Calculated properties

AlB2-type ScB2 [P6/mmm], (10-11) surface, ending in B over Sc by DFT (r2SCAN) → work function 3.74 eV; vs observed: ScB2 (P6/mmm): work function 2.9 eV (Richardson constant 4.6, thermionic emission)
(101̄1) Ba₆O₁₇Ti₄Y₂ surface [P6₃/mmc, No. 194], terminated by Ba over BaO and, on the other side, terminated by BaO over 2 O by DFT (r2SCAN) → mean surface energy 1.45 J/m², mean tensile surface stress averaged over directions 0.5 N/m
(101̄) C₆HfZr₅ surface [C2/m, No. 12], terminated by C6HfZr5 over C6HfZr5 by DFT (r2SCAN) → work function 4.06 eV
(001) cadmium germanium nitride surface [I4̄2d, No. 122], terminated by a half-occupied layer of N over CdGe by DFT (r2SCAN) → surface energy 2.48 J/m2
GeO₈Zr₃ [I4̄2m, No. 121], neutral Ge vacancy, Ge-rich conditions by DFT (r2SCAN) → formation energy 9.63 eV
Be5Te3Se2 [I-4m2], F on Se's site by r2SCAN with HSE06 band edges → unpaired electrons (charge +1) 0.00, unpaired electrons (charge 0) 1, unpaired electrons (charge -1) 0.00
(101̄0) RhSn₄ surface [P3₁21, No. 152], terminated by a half-occupied layer of Sn over Sn by DFT (r2SCAN) → work function 4.29 eV
MgHg3Se4 [P-43m], (100) surface, ending in half a plane of Hg over 2 Se, from the bulk band edges by r2SCAN+rVV10 → ionization energy 5.64 eV
O₉Sr₄Ta₂ [P6₃/m, No. 176], interstitial O by r2SCAN with HSE06 band edges (remark: further charges may be stable) → zero phonon line (electron capture at charge -1) 3.30 eV, relaxation energy (electron capture at charge -1) 1.60 eV, emission peak if radiative (electron capture at charge -1) 1.70 eV, emission width at 300 K (electron capture at charge -1) 0.79 eV
(010) titanium monosilicide surface [Cmcm, No. 63], terminated by Ti over Si by DFT (r2SCAN) → tensile surface stress averaged over directions -0.3 N/m
monoclinic zirconium dioxide, Zr vacancy next to the H interstitial by PBE0 (remark: the host may rearrange around v_Zr–H_i(0); the host may rearrange around v_Zr(-1); v_Zr can rearrange into a lower defect) → binding energy (positive if they attract) (v_Zr(-1) + H_i(+1) → v_Zr–H_i(0)) 1.56 eV
(11̄0) C₂₁H₁₃CdNO₄ surface [P1̄, No. 2], terminated by O (out of O₂H) over 2 H, CH, OH (out of O₂H) and H by r2SCAN+rVV10 → surface energy 0.32 J/m2
Al₁.₂₅V₀.₇₅O₃ [C2/c, No. 15], randomly substituted solid solution by r2SCAN+U → formation energy -3.03 eV/atom
(0001) N₄Y₃Zr₂ surface [P3̄m1, No. 164], terminated by Y over N and Zr by r2SCAN+rVV10 → outer atoms move out from slab middle (Y) -0.02 Å
Sm2ErYP4 [P2/m], neutral Y vacancy, Y-rich by DFT (r2SCAN) → unrelaxed formation energy 7.85 eV
Pd(IO3)2 [Pbca], N on O's site, site 8c at 0.12 0.68 0.61 by hybrid DFT (HSE06) → transition level above valence band (+1/0) 0.24 eV, transition level below conduction band (+1/0) 2.61 eV, transition level above valence band (0/-1) 1.47 eV, transition level below conduction band (0/-1) 1.38 eV